We ran DFT (PBEsol) on CoNi2Al in R-3m and found that its E_form is -0.12 eV/atom. We ran SevenNet-l3i5 (machine-learned potential) on monoclinic CaSnZn2O4 in C2/m, no. 12 and found that its E_form is -1.53 eV/atom. When monoclinic NbSiC2 in Pm, no. 6 is calculated with SCAN (remark: doubtful: it includes the strain energy of another functional's geometry), the E_form is 0.00 eV/atom. When BiSb3Se6 in Cm is calculated with PBE+D3(BJ), the E_form is -0.30 eV/atom.